DFT results

Compound, Case, Functional, Remark, Mean ΔE_rxn per molecule [eV], Reaction energy for returning the most weakly bound molecule to the layer [eV]
amorphous Al2O3 surface with an OH density of 7.2 nm⁻², "full inhibitor layer of chlorotrimethylsilane (bound by SiMe3Cl + H* → SiC3H9* + HCl), supercell area 1.11 nm², surface density 2.7 molecules per nm²", rev-vdW-DF2//r2SCAN+rVV10, r2SCAN+rVV10 missed its lab check on layers' densities and losses; one patch of a glass that a learned potential made; the slab has a lower form, -0.29, -0.22